amorphous InGaZnO4, O atom (bonded to 1 In, 1 Ga and 1 Zn; 3.29 Å from the defect) at an O vacancy (charge +2; the missing O was bonded to 1 In, 1 Ga and 2 Zn; nearest metals Zn at 1.9 Å, Ga at 2.4 Å, Zn at 2.5 Å, In at 2.6 Å and Ga at 3.4 Å)
functional: r²SCAN
remark: such values missed their lab check; a learned potential made the glass; includes a lasting rearrangement of the glass
¹⁷O quadrupole coupling constant (C_Q): 3.85 MHz
EFG tensor asymmetry: 0.82